Within GW (G0W0 from PBE), NaLiCu2Se2 (P4mm) is found to have a calculated band gap of 0.9 eV. Within Stillinger-Weber (force field), Cd2HgS3 (cadmium mercury sulfide) (P3m1) is found to have a bulk modulus of 63 GPa. Cd3MgSn2O8 (Pm) (+2% biaxial strain in the (100) plane, other dimensions held) was studied in PBEsol, where its mean in-plane stress, positive in tension equals 5.822 GPa. Within r²SCAN, ordered In0.5Ga0.5 (Aem2) (+2.4% uniaxial strain along [001]) is found to have a volume of 24 Å³ per atom. HfTaNb2Si4 (hafnium tantalum niobium silicide) (Pmmm) was studied in PBE, where its lattice constant a equals 3.622 Å, its lattice constant b equals 4.717 Å, its lattice constant c equals 7.614 Å, its density equals 8.393 g/cm³, its mean distance to the nearest neighbour equals 2.618 Å and its shortest distance from Si to its first shell of neighbours equals 2.599 Å. Within r²SCAN, TiW3 (C2/m) (-1% uniaxial strain along [010]) is found to have a volume of 16 Å³ per atom. BaSrHf2O6 (P4/mmm) was studied in PBE0@PBE, where its calculated band gap equals 6.2 eV. Within r²SCAN+rVV10, intermetallic TiNbRu4Al2 (R-3m) (+1% biaxial strain in the (0001) plane) is found to have a calculated band gap of 0.0 eV.